Calculated properties

DFT-r2SCAN gives Al substituting for Ni (Al_Ni) in CaNi4Ga8 in C2/m, no. 12 (substituted fraction x = 1/8) a density of states within about 0.4 eV of the Fermi level of 0.313 states/eV per atom.

DFT-PBEsol predicts that Cr5Pt3 in Cmmm (remark: doubtful) has a density of states within about 0.4 eV of the Fermi level of 0.858 states/eV per atom, a spin polarisation near the Fermi level of 8.33 % and a largest spin moment on one atom of 2.274 μB.

MACE-MPA-0 (machine-learned potential) predicts that AlVO4 (aluminum orthovanadate) in F-43m, no. 216 has a bulk modulus of 94 GPa.

r²SCAN+D3(BJ) predicts that neutral O in an interstitial position (O_i) in LaZnF5 in C2/c, no. 15 (supercell size: 28 atoms, reference: pure elements) has a formation energy of 2.32 eV.

DFT-HSE06 gives HgZnSSe(010) surface in Pm, no. 6 (18.1 Å thick layer) a surface energy of 0.19 J/m².

r²SCAN+rVV10 predicts that Sn substituting for Bi (Sn_Bi) in NaBiZr2O6 in R3, no. 146 (substituted fraction x = 1/4) has a substitution energy of 0.40 eV.

DFT-r2SCAN predicts that B substituting for C (B_C) (site 7 of 8) in HfTiC2 in R3m, no. 160 (12.5% B substitution) has a density of states within about 0.4 eV of the Fermi level of 0.157 states/eV per atom.

DFT-r2SCAN gives Ca3Al3Si2TaO14 in P321 a lattice constant a of 8.021 Å and a lattice constant c of 4.909 Å.